Crystal & Symmetry & Case & Functional & Remark & Result \\
\hline
Sc$_{2}$AuGa$_{2}$ & P4/mbm & (201) face, Ga termination above Sc & DFT-r2SCAN & - & surface formation energy 1.3 J m⁻² \\
Y5Pd2In4 & Pbam & dilute P solute & DFT-r2SCAN & it replaces Pd & solution energy referenced to the solute chemical potential at saturation 1.44 eV; solute relaxation volume 0.0 Å³ per solute atom \\